First-principles data

an undercoordinated Si atom with three Si neighbours near the interface of a HfO2/SiO2 stack on Si(001) (depth 0.6 Å in the Si, upper (001) face against SiO2, interface 1) was studied in HISS (remark: one site in one model; shallow levels aren't counted), where its preferred charge state for a Fermi level at the Si valence-band edge equals 1 e and its stable charge q with the Fermi energy at the bottom of the Si conduction band equals -1 e.
Within HSE06, an N vacancy with added F near the interface of Si3N4 on Si(001) (0.1 Å into the Si from interface 1) (remark: one site in one model; shallow levels aren't counted) is found to have a preferred charge state for a Fermi level at the Si valence-band edge of 2 e and a stable charge q with the Fermi energy at the bottom of the Si conduction band of 0.00 e.
Within HISS, a Si vacancy near the interface of SiO2 on Si(001) (model 3) (3.4 Å into the Si from interface 1) (remark: one site in one model; shallow levels aren't counted; a nearby site is lower; a lower state of another sort isn't counted; includes a wider rearrangement of the stack) is found to have a preferred charge state for a Fermi level at the Si valence-band edge of 0.00 e and a stable charge q with the Fermi energy at the bottom of the Si conduction band of -1 e.
an undercoordinated Si site (one dangling bond, three bonds to Si) occupied by N instead of Si near the interface between a film of HfO2 and its Si(001) substrate (distance from interface 2 0.7 Å, within Si, underside (001) face adjoining HfO2) was studied in TASK (remark: one site in one model; shallow levels aren't counted; its depth differs with its charge), where its preferred charge state for a Fermi level at the Si valence-band edge equals 0.00 e and its stable charge q with the Fermi energy at the bottom of the Si conduction band equals -2 e.
Si dangling bond with two Si and one O back bonds near the interface of Si(001) with a Hf0.5Zr0.5O2/SiO2 stack (distance from interface 4 0.5 Å, within Si, underside (001) face adjoining SiO2) was studied in TASK (remark: one site in one model; shallow levels aren't counted), where its preferred charge state for a Fermi level at the Si valence-band edge equals 0.00 e and its stable charge q with the Fermi energy at the bottom of the Si conduction band equals -1 e.
Within TASK, a dangling bond of Si3≡Si• type near the Si(001)/Al2O3 interface (distance from interface 2 0.6 Å, within Si, underside (001) face adjoining Al2O3) (remark: one site in one model; shallow levels aren't counted) is found to have a preferred charge state for a Fermi level at the Si valence-band edge of 0.00 e and a stable charge q with the Fermi energy at the bottom of the Si conduction band of -1 e.
a Si monovacancy near the interface between Si4O5N2 and Si(001) (5.0 Å on the Si side of interface 2, site bonded to 4 Si atoms) was studied in TASK (remark: one site in one model; shallow levels aren't counted; the defect moves or rebonds away from this site; a nearby site is lower; a lower state of another sort isn't counted), where its preferred charge state for a Fermi level at the Si valence-band edge equals 0.00 e and its stable charge q with the Fermi energy at the bottom of the Si conduction band equals -1 e.
an undercoordinated Si atom with three Si neighbours near the interface of a ZrO2/SiO2 stack on Si(001) (distance from interface 4 0.7 Å, within Si, underside (001) face adjoining SiO2) was studied in HSE06 (remark: one site in one model; shallow levels aren't counted), where its preferred charge state for a Fermi level at the Si valence-band edge equals 0.00 e and its stable charge q with the Fermi energy at the bottom of the Si conduction band equals -1 e.